{"formula": "the product complex of the gas-phase ligand exchange Mo(CH2CHCH2)4 + AlH3 → MoH(CH2CHCH2)3 + AlH2(CH2CHCH2)", "case": "singlet", "xc": "ωB97M-V//ωB97X-D3(BJ)", "remark": "not checked against measurements", "enthalpy at 298 K relative to the separated reactants [kJ/mol]": -140.6}